{"compound": "RhBiSe(001) surface", "space_group": "P213", "system": "d_slab = 12.6 Å", "method": "HSE06 hybrid DFT", "calculated direct band gap [eV]": 0.656}
{"compound": "MgZn2Te3", "space_group": "Cmc21", "method": "DFT (PBEsol)", "calculated direct band gap [eV]": 1.468}
{"compound": "Zn6S5Se", "space_group": "P31m", "system": "(10-10) surface, 17.2 Å film", "method": "HSE06 hybrid DFT", "calculated direct band gap [eV]": 3.367}
{"compound": "Li2ZrF6(10-11) surface", "space_group": "P-31m", "system": "d_slab = 12.6 Å", "method": "HSE06 hybrid DFT", "calculated direct band gap [eV]": 8.692}